First-principles data

- Fe5Pt4Ni (space group Pmmm): EAM (force field) volume 12 Å³/atom
- Al₅GaN₅As (space group P1), -2.4% (001) biaxial strain: GGA-PBEsol volume 12 Å³/atom
- Hf₄Co₂Cu (space group R3̄m), +1.2% uniaxial strain parallel to [0001]: r²SCAN volume 17 Å³/atom
- BaCa₂Al (space group Cmcm): MACE-MPA-0 (machine-learned potential) (remark: doubtful: it relaxed to a cell whose proportions differ from the given one's by over 8%) volume 40 Å³/atom